r²SCAN run on CoRuGa2 (No. 123) finished: elastic constant C11 = 336 GPa, elastic constant C12 = 107 GPa, elastic constant C13 = 138 GPa, elastic constant C33 = 307 GPa, elastic constant C44 = 123 GPa, elastic constant C66 = 85.4 GPa
r2SCAN+rVV10 run on CsK3Na2As2 (No. 156) finished: energy above the ground-state hull = 12 meV per atom, cohesive energy = 1.99 eV atom⁻¹, calculated density = 2.74 g/cc
r2SCAN+U run on Na3Fe2(PO4)3 (No. 15) finished: hole effective mass along b = 1.9 m_0, hole effective mass m_h* at 9° from [100] = 2.1 m_0, hole effective mass at 9° from the normal to the ab plane = 11 m_0
r2SCAN+rVV10 run on Tl4CePm3S8 (No. 166) finished: m_e* in the ab plane = 3.9 m_0, electron effective mass along the c axis = 5.0 m_0
r²SCAN run on Y8CP3S4 (No. 166) finished: lightness (L*) = 54, CIELAB a* (+ red, − green) = -7, b* coordinate in CIELAB colour space = -4, C*_ab = 8
r2SCAN+rVV10 run on C7H6N2S2 (No. 14) finished: avg. Bader charge (C) = 0.02 e, avg. Bader charge (H) = 0.19 e, avg. Bader charge (N) = -0.82 e, avg. Bader charge (S) = 0.17 e
r²SCAN run on AgZn7Al12 (No. 148) finished: ε_2 at 3 eV excluding the intraband (Drude) term = 6.1, ε_2 at 5 eV excluding the intraband (Drude) term = 1.5
r²SCAN run on RbPoO2(OH) (P-1) finished: VB1–VB2 splitting = 0.37 eV